With LDA, we obtain for Pb2Zn3STe4 (space group R3m, #160) (remark: doubtful: the gap is so narrow that the bands may be crossed or inverted) a calculated VBM–CBM gap of 0.1 eV. Calculations on In2SiBi2 (space group C2/m, #12) with PET-OMat-S (machine-learned potential) yield a G_Hill of 3.59 GPa, a Young's modulus (Voigt–Reuss–Hill average) of 10.45 GPa, a Poisson's ratio from the Hill-averaged bulk and shear moduli of 0.454, a longitudinal wave speed cL in a polycrystal of 2.367 km/s, a polycrystalline transverse sound velocity of 0.687 km/s and a Debye characteristic temperature from elastic data of 75.49 K. With r²SCAN+SOC, we obtain for La3GeS2 (space group Immm, #71) a N(E) within ~0.4 eV of EF of 0.342 states/eV per atom. Calculations on ScInSe2 (space group P63/mmc, #194) ((0001) in-plane biaxial strain of +2%) with GGA-PBEsol yield an atomic volume of 25 A^3/atom. Calculations on Ag2ZnSiO4 (space group Pc, #7) ((001) in-plane biaxial strain of +3%) with r²SCAN yield an energy relative to the unstrained structure of 7.872 meV per atom and a ⟨σ∥⟩ (tension positive) of 3.235 GPa. With HSE06, we obtain for LaBi2O4Br (space group P4/mmm, #123) a calculated lowest direct bandgap of 2.870 eV. With r²SCAN-L, we obtain for RhIn2 (space group P4/mmm, #123) (remark: doubtful) a N(E) within ~0.2 eV of EF of 0.507 states/eV per atom. With evGW@r²SCAN, we obtain for Ca2NH (space group R-3m, #166) a calculated lowest direct bandgap of 3.740 eV. With r²SCAN, we obtain for Ba2RhNbO6 (space group Fm-3m, #225) an atomic volume of 13 A^3/atom. Calculations on low-pressure Mg3BN3 ((10-10) in-plane biaxial strain of +0.8%) with HSEsol yield a calculated VBM–CBM gap of 2.5 eV. With v2-sregTM, we obtain for CdSn3O4 (space group Amm2) a N(E) within ~0.2 eV of EF of 0.056 states/eV per atom. With rMS-RPBEl, we obtain for Al2NP (space group Pmn21, #31) (remark: doubtful) a harmonic average of the effective mass of holes over crystal directions of 0.402 m0. Calculations on Ir2CuAl4 (space group R-3m, #166) ([1-100], [11-20] shear strain component = +0.75%) with PET-OMAD-S (machine-learned potential) (remark: without LO-TO splitting) yield a highest optical phonon frequency at Γ of 361 cm^-1. With r²SCAN+D3(BJ)-ATM, we obtain for MgAl2Se4 (space group I-42m, #121) an atomic volume of 25 A^3/atom. Calculations on Zr3Ti2NbN6 (space group P3m1, #156) with r²SCAN yield a unit-cell parameter a of 3.143 Å, a lattice parameter c of 15.39 Å, a density ρ of 6.887 g cm⁻³ and a mean NN distance of 2.204 Å. Calculations on SiGe3C6 (space group Cm, #8) with GGA-PBEsol (remark: doubtful: the gap is so narrow that the bands may be inverted) yield a harmonic average of the effective mass of holes over crystal directions of 0.285 m0.